We ran SevenNet-l3i5 (machine-learned potential) on Pb substituting for Ga in a sheet of AlGaCl6 (1 in 4) and found that its substitutional energy is 0.88 eV. When a Si-for-N substitution (next to 4 In, 1 Sc and 1 Y) in InScYN₃ (I4mm) (1 in 15) is calculated with SevenNet-0 (machine-learned potential), the substitutional energy is 3.30 eV. We ran SevenNet-0 (machine-learned potential) on a Sb-for-Mo substitution in Re₃MoS₄Te₄ (R3m) (1 in 4) and found that its substitutional energy is 2.50 eV. When a Mn-for-Ni substitution in Al₂NiRu (Fm3̄m) (1 in 8) is calculated with SevenNet-0 (machine-learned potential), the substitutional energy is 0.75 eV.